PBEsol gives hexagonal intermetallic ZrTi (P-6m2, hexagonal) (1 + 1 superlattice) an average volume per atom of 20 Å^3/atom.